DFT results

According to RPBE//rev-vdW-DF2, NbBr5 adsorbed on the (10-12) facet of NbSi2 with Si as the terminating layer (remark: the same calculation in rev-vdW-DF2 missed its lab check on binding energies; some starts fell apart, so it may be short-lived) has an adsorption free energy in the harmonic approximation at 200 °C and 10 Pa of 0.36 eV, an adsorption free energy in the harmonic approximation at 300 °C and 10 Pa of 0.65 eV and an adsorption free energy in the harmonic approximation at 400 °C and 10 Pa of 0.93 eV.